{"formula": "Tl3In3Ga2C6", "sg": "Pm, #6", "xc": "DFT-PBEsol", "remark": "doubtful: the cell and its end members may not have kept one structure", "mixing enthalpy with respect to Pm In3Ga5C6 and Pm Tl5In3C6 [meV atom⁻¹]": 39.77}